Within PET-OMat-S (machine-learned potential), Ru2Co2PtNi in P4/mmm is found to have a V/N of 13 Å³/atom.